Computed values

According to r²SCAN+rVV10, Au2HgGeS2Se2 in C2 has an electron band mass of 0.34 m₀.
According to TM, Al2B4N3P3 in C222 has an electron band mass of 0.22 m₀.
According to rVV10, W2Mo2Te3S3Se2 in Pm (remark: doubtful: it relaxed to a cell whose proportions differ from the given one's by over 8%) has an electron band mass of 0.67 m₀.
At the r²SCAN level, CdZn2Te3 in P31m shows an electron band mass of 0.11 m₀.